Formula & Symmetry & System & Functional & Remark & Result \\
\hline
BaAl2Zn2 & I4/mmm & - & HSE & without LO-TO splitting & maximum zone-center phonon frequency (no LO-TO splitting) 215 cm^-1 \\
YHfN2 & R-3m & - & GGA-PBEsol & - & volume per atom 12.6 Å³ per atom \\
RuCoPbO6 & P312 & at 8 GPa & r²SCAN & - & frequency of the lowest Γ-point optical mode (negative values denote imaginary frequencies) 103.4 cm^-1 \\
BaCuAgGeS3Se & P1 & - & HSE & without LO-TO splitting & maximum zone-center phonon frequency (no LO-TO splitting) 391 cm^-1 \\
PtCo2Cu3 & P-6m2 & - & MACE-MPA-0 (machine-learned potential) & - & stiffness matrix element C44 41.36 GPa; Poisson's ratio νH in the Hill approximation 0.342; vL (polycrystal) 4.639 km/s; transverse elastic wave velocity in the polycrystal 2.273 km/s; ΘD (elastic) 327.5 K \\
LiAgB2Se4 & I-4 & - & GGA-PBEsol & - & ΘD (elastic) 292.2 K \\
YZn2AlSi & Imm2 & - & HSE & without LO-TO splitting & maximum zone-center phonon frequency (no LO-TO splitting) 375 cm^-1 \\
Sn2PtS6 & P-3m1 & - & rev-vdW-DF2 & - & stiffness matrix element C13 21.61 GPa; stiffness matrix element C33 30.78 GPa; stiffness matrix element C44 14.79 GPa; Poisson's ratio νH in the Hill approximation 0.240 \\